Simulation summary

r2SCAN with HSE06 band edges gives Ti on Sb's site in ScTiSbO6 (space group P-31c) (in the growth that favours it most) a formation energy at the VBM for charge state 0 of 1.36 eV and a formation energy at the VBM for charge state -1 of 2.23 eV.
r2SCAN with HSE06 band edges predicts that N_O in Y2Hf2O5Se2 (space group I4/mmm) (site 8g at 0 0.5 0.1, in the growth that favours it most) (remark: further charges may be stable) has a formation energy at the VBM for charge state 0 of 1.50 eV and a formation energy at the VBM for charge state -1 of 1.77 eV.
r2SCAN with HSE06 band edges predicts that Pm_Nb in R-Nb2O5 (in the growth that favours it most) (remark: further charges may be stable) has a formation energy at the VBM for charge state 0 of 4.46 eV, a formation energy at the VBM for charge state -1 of 6.25 eV and a formation energy at the VBM for charge state -2 of 7.69 eV.
r2SCAN with HSE06 band edges predicts that N_O in columbite-type MgNb2O6 (site 8d at 0.24 0.38 0.42, in the growth that favours it most) (remark: further charges may be stable) has a formation energy at the VBM for charge state +3 of -2.87 eV, a formation energy at the VBM for charge state +2 of -1.16 eV and a formation energy at the VBM for charge state +1 of 0.72 eV.
r2SCAN with HSE06 band edges gives Nb_Si in alpha-Si3N4 (space group P31c) (site 6c at 0.08 0.51 0, in the growth that favours it most) a formation energy at the VBM for charge state +1 of -0.26 eV, a formation energy at the VBM for charge state 0 of 2.81 eV, a formation energy at the VBM for charge state -1 of 6.88 eV, a formation energy at the VBM for charge state -2 of 12.72 eV and a formation energy at the VBM for charge state -3 of 18.01 eV.
r2SCAN+rVV10 with HSE06 band edges predicts that O on As's site in Sr4As2O (space group I4/mmm) (in the growth that favours it most) has a formation energy at the VBM for charge state +1 of 0.62 eV.
r2SCAN with HSE06 band edges gives Nb_U in Ba2CaUO6 (space group C2/m) (in the growth that favours it most) a formation energy at the VBM for charge state 0 of 1.01 eV and a formation energy at the VBM for charge state -1 of 2.03 eV.
r2SCAN with HSE06 band edges gives Mn on Cd's site in Cd3O2S (space group Cc) (site 4a at 0.06 0.23 0.51, in the growth that favours it most) a formation energy at the VBM for charge state +3 of -1.38 eV, a formation energy at the VBM for charge state +2 of -1.10 eV, a formation energy at the VBM for charge state +1 of -0.55 eV and a formation energy at the VBM for charge state 0 of 0.46 eV.
r2SCAN with HSE06 band edges gives Si_Al in AgCd2AlO4 (space group I-42m) (in equilibrium with the phases into which the crystal would decompose) (remark: further charges may be stable; Its formation energy is below zero at every Fermi level, so either the crystal takes up this defect in bulk, or a competing phase that would limit it isn't listed) a formation energy at the VBM for charge state 0 of -0.13 eV.
r2SCAN with HSE06 band edges gives B_i in α-LaB3O6 (in the growth that favours it most) (remark: further charges may be stable) a formation energy at the VBM for charge state +3 of -6.60 eV.
r2SCAN with HSE06 band edges predicts that Ti_Nb in fergusonite LaNbO4 (space group C2/c) (in the growth that favours it most) has a formation energy at the VBM for charge state +2 of -0.33 eV, a formation energy at the VBM for charge state 0 of 1.92 eV and a formation energy at the VBM for charge state -1 of 2.90 eV.
r2SCAN with HSE06 band edges gives C on O's site in β-B2O3 (space group Cmc21) (site 8b at 0.21 0.13 0.35, in the growth that favours it most) (remark: further charges may be stable) a formation energy at the VBM for charge state +3 of -0.41 eV.